First-principles data

MgCu2SiSe4 (Pmn21), Sb at the Si position (Sb_{Si}), 1-in-4 replacement by PBEsol (remark: doubtful) => net μ_spin per cell 0.346 Bohr magnetons, maximum local spin moment 0.040 Bohr magnetons
MnGeTe3 (R-3) by mBEEF => magnetization M 0.80 Bohr magnetons per atom
KBa3Ru2O9 (P-3m1), C at the O position (C_{O}) (5-fold site), 1-in-18 replacement by HSE12s (remark: not the ground state) => net μ_spin per cell 8 Bohr magnetons, maximum local spin moment 1.696 Bohr magnetons
L12 UAl3, Si at the Al position (Si_{Al}), 1-in-24 replacement by PBEsol (remark: not the ground state) => a-axis lattice constant 4.207 Å, ⟨d_NN⟩ (dopant site, 12-fold coordination) 2.964 Å, atomic volume change ΔΩ/Ω_0 -0.728 %
In4GeS3 (I4/mmm), (100) surface, 13.9 Å film by HSE06 => calculated band-gap energy 0.00 eV
Sc6SiSe3S2 (C2/m), (010) surface, 11.2 Å film by PBEsol => density of states within about 0.2 eV of the Fermi energy 0.579 states/eV per atom
ordered Cd1.5Zn6.5AuSe6Te3 (P1), distant dopant pair by HSE06 (remark: doubtful: it includes the strain energy of another functional's geometry) => pair interaction energy E_int (negative values indicate attraction) 0.022 eV
ScAgGe(11-20) surface (P-6m2), 6.5-Å-thick slab by r2SCAN+SOC => density of states within about 0.2 eV of the Fermi energy 0.529 states/eV per atom
Ge3Sb2SeTe5 (P1), Sn at the Ge position (Sn_{Ge}) (site 2 of 3), 1-in-9 replacement by r2SCAN+rVV10 => a-axis lattice constant 4.175 Å, lattice constant b 4.173 Å, lattice constant c 21.34 Å, ⟨d_NN⟩ (dopant site, 3-fold coordination) 2.944 Å, atomic volume change ΔΩ/Ω_0 1.216 %
Ba3La6Co2Cu (P-31m) by r2SCAN (remark: doubtful: the cell and its end members may not have kept one structure) => mixing energy relative to BaLa2Co and BaLa2Cu in the P-3m1 structure -32.22 meV atom⁻¹
Y5Sc3As4P4 (C2/m) by PET-OMAD-S (machine-learned potential) => G_Hill 55.18 GPa, Young's modulus (Voigt–Reuss–Hill average) 137.3 GPa, highest Γ-point phonon frequency of the simulation cell 311.2 1/cm, mixing energy relative to Y5Sc3As8 and Y5Sc3P8 in the R-3m structure 4.874 meV atom⁻¹, Poisson's ratio (Voigt–Reuss–Hill average) 0.244, longitudinal wave velocity of the polycrystalline aggregate 5.795 km s⁻¹
Mg2SiO4 (Fddd), (001) surface, 13.5 Å film by HSE06 => VBM depth below vacuum 7.94 eV
Sc6N5 (C2/m) by r2SCAN => Θ_D (elastic) 818.0 K
NiPt7Sn8 (P-3m1) by HSE06 => calculated band-gap energy 0.00 eV
LaPt2B2C (I4/mmm) by PET-MAD-S 1.6 (machine-learned potential) => volume per atom 13.4 A^3/atom
Zn4Al3(0001) surface (P63/m), 4.6-Å-thick slab by r2SCAN => mean distance to the closest neighbouring atom 2.725 Å, film thickness (nucleus to nucleus) 2.626 Å, minimum interatomic distance 2.711 Å
Fe2Pd3Ni, (100)-cut slab, film thickness ca. 12 Å, Miller indices {112} in the underlying tetragonal lattice, Ru substitution at the outermost Fe positions by PBEsol => mean distance to the closest neighbouring atom 2.568 Å, thickness t measured between outermost atomic centres 10.48 Å, shortest interatomic distance between a substituted site and the remainder of the film 2.491 Å
CuNiO2, (100)-cut slab, ~7 Å thick, indexed on the ordered crystal's axes, outermost Cu replaced by Li by PBEsol => calculated band-gap energy 0.00 eV
AgAlSe2 (R-3m), neutral Se vacancy (V_{Se}), 28-atom cell, chemical potentials of the pure elements by AM05 => formation energy E_f 1.98 eV
HfTaS3Se (Pm), free-standing 2D crystal, 1 monolayer by TM (remark: doubtful) => density of states within about 0.2 eV of the Fermi energy 0.385 states/eV per atom
Bi2AsS2 (C2/m), (010) surface, 4.0 Å film by r2SCAN => specific surface energy 0.37 J/m²
In7P5Sb2 (R3m), neutral In vacancy (V_{In}) (site 2 of 7), 42-atom cell, chemical potentials of the pure elements by optB88-vdW (remark: doubtful: it includes the strain energy of another functional's geometry) => formation energy E_f 3.47 eV
Sr2HfPbO6 (P21/c), (010) surface, 8.8 Å film by PBEsol => VBM depth below vacuum 6.13 eV
CaNiCN (P4/nmm), (100) surface, 8.6 Å film by LDA => electron work function 3.22 eV